DFT results

Within PET-OMAD-S (machine-learned potential), Al2PN in #115 is found to have a volume of 14.8 Å³ per atom.
The (1 0 0) face of HfZr5Au2Ag in #42 (slab thickness = 4.6 Å) was studied in DFT-PBEsol, where its surface energy equals 1.80 J/m².
Within r²SCAN+D3(BJ), a sheet of β-InSe in P63/mmc (3 layers) is found to have a mean electron effective mass of 0.16 electron masses.
A (100)-oriented slab of Ag3Sn (thickness ≈ 7 Å) was studied in r²SCAN+SOC, where its calculated band gap equals 0.00 eV.
Within revPBE, the (0001) surface of HfZr3 in P63/mmc (5.1 Å film) is found to have a density of states within about 0.2 eV of the Fermi level of 1.634 states/eV per atom.
Within DFT-PBEsol, a Va_{Rb}⁰ center in vacancy-ordered double perovskite Rb2WCl6 in #225 (36-atom host supercell) (remark: doubtful) is found to have a density of states within about 0.4 eV of the Fermi level of 0.733 states/eV per atom.
Within DFT (r2SCAN), the (0 0 1) face of B1 yttrium(III) nitride (slab thickness = 14.6 Å) is found to have an ionization potential of 3.34 eV.
A Va_{Ge}⁰ center in CaAl2CGe in #156 (30-atom host supercell) was studied in DFT-PBE, where its density of states within about 0.4 eV of the Fermi level equals 0.265 states/eV per atom.
Experimentally, bulk Ag3Sb (phase not stated) has a band gap of 0 eV (metallic, no gap). The (1 0 0) face of Ag3Sb in #59 (slab thickness = 7.2 Å) was studied in DFT-PBE, where its calculated band gap equals 0.00 eV.
The (10-10) face of YAuSn in #186 (slab thickness = 4.1 Å) was studied in DFT-PBE, where its density of states within about 0.2 eV of the Fermi level equals 1.032 states/eV per atom.
Within DFT-PBE, SrNbRu2Si2 in P4mm is found to have a density of states within about 0.4 eV of the Fermi level of 0.776 states/eV per atom.
PtPb4 in #125 was studied in PET-OMat-S (machine-learned potential), where its formation energy equals -0.14 eV per atom.